{"compound": "K2YbCl4", "space_group": "I4/mmm", "method": "hybrid DFT (HSE06)", "calculated bandgap energy [eV]": 2.52}